Q: What does r2SCAN give for tantalum dioxide in Pbca, No. 61?
A: The reflectance at 450 nm is 25 %, the reflectance at 550 nm is 36 %, the reflectance at 633 nm is 45 % and the reflectance at 650 nm is 45 %.

Q: What does r2SCAN give for ThRhH6 in R-3m, No. 166?
A: The reflectance at 450 nm is 16 %, the reflectance at 550 nm is 18 %, the reflectance at 633 nm is 17 % and the reflectance at 650 nm is 17 %.

Q: What does r2SCAN give for CsCl-type ZrRh?
A: The reflectance at 450 nm is 34 %, the reflectance at 550 nm is 37 %, the reflectance at 633 nm is 47 % and the reflectance at 650 nm is 49 %.

Task: estimate the r2SCAN result for Mg4In3Ga3 in I-43d, No. 220.
Answer: reflectance at 450 nm 82 %, reflectance at 550 nm 82 %, reflectance at 633 nm 82 % and reflectance at 650 nm 82 %